DFT results

Calculations on a near-interface Ga dangling bond (3 × N back bonds) with SH added, Si3N4 on polar GaN faces (0.6 Å from the Si3N4/Ga-face GaN(0001) interface (interface 1), on the GaN side) with TASK (remark: one site in one model; shallow levels aren't counted; a lower structure may be missing; the passivant also bonds to other atoms; a nearby site is lower; a lower state of another sort isn't counted; its depth differs with its charge) yield a q(EF = E_VBM), GaN of 2 e and a most stable defect charge when the Fermi energy is at the bottom of the GaN conduction band of 0.00 e.
With TASK, we obtain for Ge_Ga near the interface of the SiO2-capped polar faces of GaN (3.2 Å from the SiO2/Ga-face GaN(0001) interface (interface 1), on the GaN side) (remark: one site in one model; shallow levels aren't counted) a q(EF = E_VBM), GaN of 1 e and a most stable defect charge when the Fermi energy is at the bottom of the GaN conduction band of 0.00 e.